Formula  Space group  Functional  Result
C10H16BrCuN4Se2  C2/c  r²SCAN+rVV10  copper electric field gradient (Vzz) 7.30 ×10²¹ V/m²; asymmetry parameter of the electric field gradient at Cu 0.30; Cu quadrupolar coupling magnitude 38.8 MHz; max. NQR freq. (Cu) 19.7 MHz; selenium electric field gradient (Vzz) 55.2 ×10²¹ V/m²; asymmetry parameter of the electric field gradient at Se 0.44
CuNiMnSe4  Imma  HSE  calculated Eg 0.0 eV
BaPtCuAl  R3m  r²SCAN  shear modulus 23.5 GPa; E-modulus 63.0 GPa; transverse contraction ratio 0.34; mass per unit volume 7.48 g cm⁻³; bulk modulus 63.3 GPa; Ranganathan–Ostoja-Starzewski anisotropy index 1.8
CuGaICl3  P1  r²SCAN+rVV10  VB1–VB2 splitting 0.03 eV
K2SrOsO6  I4/m  r²SCAN  average net Bader charge per K atom 0.87 e; average net Bader charge per Sr atom 1.64 e; average net Bader charge per Os atom 3.02 e; average net Bader charge per O atom -1.07 e
BaBiO2I  Cmcm  r²SCAN  O 2p electron count per atom (filled states) 5.1; VBM-referenced center of mass of the occupied O 2p partial DOS -1.94 eV; I 5p electron count per atom (filled states) 5.7; VBM-referenced center of mass of the occupied I 5p partial DOS -1.27 eV
Tl5CmS4  C2/m  r²SCAN+rVV10  shortest Cm–S bond length 2.80 Å; Tl–S nearest-neighbor distance 2.81 Å
Gd2Ni2O5  P4/mmm  r²SCAN+U  shear modulus 57.8 GPa; E-modulus 153 GPa; transverse contraction ratio 0.33; mass per unit volume 8.18 g cm⁻³; bulk modulus 140 GPa; Ranganathan–Ostoja-Starzewski anisotropy index 3.2
BaCa4Mg5  P4/mmm  r²SCAN  small-sphere absorption in water over the 400–700 nm range 35 μm²/μm³; small-sphere absorption in water over the 700–1350 nm range 8.1 μm²/μm³
MnSn4Se5  I4  r²SCAN+rVV10  Mn 3d electron count per atom (filled states) 5.3; VBM-referenced center of mass of the occupied Mn 3d partial DOS -3.53 eV; Sn 5s electron count per atom (filled states) 1.9; VBM-referenced center of mass of the occupied Sn 5s partial DOS -6.13 eV; Sn 5p electron count per atom (filled states) 1.7; Se 4p electron count per atom (filled states) 4.6
CoNi5Pd2  Immm  r²SCAN  Co–Ni nearest-neighbor distance 2.43 Å; shortest Ni–Ni bond length 2.44 Å; shortest Pd–Pd bond length 2.57 Å
CsCeTeCl2  Cmcm  HSE  calculated Eg 1.9 eV
Ho8Rh5C12  C2/m  r²SCAN  stiffness matrix element C44 62.0 GPa; stiffness matrix element C55 79.5 GPa; stiffness matrix element C66 55.5 GPa; stiffness matrix element C15 -28.8 GPa; stiffness matrix element C25 7.9 GPa; stiffness matrix element C35 -35.2 GPa
CsMnP  P4/nmm  r²SCAN+rVV10  electron effective mass 0.62 m0
In2HfF6  P-3m1  r²SCAN+rVV10  Hf quadrupolar coupling magnitude 247 MHz; max. NQR freq. (Hf) 53.0 MHz; fluorine electric field gradient (Vzz) 6.40 ×10²¹ V/m²; asymmetry parameter of the electric field gradient at F 0.01
CeTbAgS4  Imma  r²SCAN+rVV10  electron effective mass along the b axis 31 m0